Simulation summary

When Mn2Fe5Co (Imm2) is calculated with MEAM (force field), the bulk modulus K is 172 GPa.
When AgSb2PSe2 (I-4m2) is calculated with TASK, the computed E_gap is 0.0 eV.